1. amorphous HfO2 with 6.7 OH per nm², after adsorbing 1.7 HCl per nm², 1.20 nm² cell: r²SCAN+rVV10 (remark: a rebuilt layer, which a real surface needn't reach; one patch of a glass that a learned potential made) d_bb(Hf–O), mean over intact back bonds, after modification, surface Hf bonded to 1 added Cl 2.150 Å